Calculations on SnC (tin monocarbide) in P6$_3$mc, no. 186 with HSE06@PBE yield a calculated energy gap of 1.63 eV.

With HSEsol, we obtain for CdV$_2$O$_6$ (cadmium metavanadate) in Fm$\bar{3}$m, no. 225 (at 5 gigapascals) a calculated energy gap of 0.92 eV.

With PBE, we obtain for SiGe$_2$N$_4$ in P2$_1$/m, no. 11 (+4.5% [001]/[010] shear strain) a calculated energy gap of 2.64 eV.

With PBEsol, we obtain for Cd$_3$Se$_2$Te in P3m1, no. 156 (+2.4% [1$\bar{1}$00]/[11$\bar{2}$0] shear strain) a calculated energy gap of 0.00 eV.

With r²SCAN, we obtain for SnCSi$_2$O$_8$ in P3, no. 143 a calculated energy gap of 3.22 eV.

With r²SCAN, we obtain for ordered W$_{0.5}$Mo$_{0.5}$ in Amm2, no. 38 (uniaxial strain ∥ [010]: +1.5%, transverse dimensions constant) a calculated energy gap of 0.00 eV.

With PBE, we obtain for W$_2$TaSiGe$_5$ in Cm, no. 8 a calculated energy gap of 0.00 eV.

With PBEsol, we obtain for In2GaAlO6 in P-6m2 (+1% biaxial strain in the (0001) plane) a calculated energy gap of 1.46 eV.

Calculations on GaAlCdS$_4$ in P2, no. 3 (uniaxial [100] strain of -1%) with HSE06@PBE yield a calculated energy gap of 3.40 eV.

With vdW-DF-cx, we obtain for SnSTe in P3m1 (at 6 GPa) a calculated energy gap of 0.00 eV.

With PW91, we obtain for ordered Sn$_{0.5}$Ge$_{0.5}$Pb$_3$ in P$\bar{4}$2m, no. 111 (at 6 gigapascals) a calculated energy gap of 0.00 eV.

With PBE, we obtain for BiCo$_3$Li$_2$O$_8$ in R$\bar{3}$m, no. 166 a calculated energy gap of 0.55 eV.

Calculations on Co2Al5 in P63/mmc (+2.4% biaxial strain in the (0001) plane) with PBEsol yield a calculated energy gap of 0.00 eV.

Calculations on ordered GaSe$_{0.25}$S$_{0.75}$ in Pm, no. 6 with LDA (VWN) yield a calculated energy gap of 1.58 eV.

In the lab, unstrained ZnS (4H, P63mc) shows a band gap of 3.85 eV. With HSE06@PBE, we obtain for 4H-ZnS in P63mc (+1.5% biaxial strain in the (0001) plane, other dimensions held) a calculated energy gap of 3.44 eV.

With rVV10, we obtain for TaSn4S10 in P-3m1 (+1.6% uniaxial strain along [1-100]) a calculated energy gap of 0.00 eV.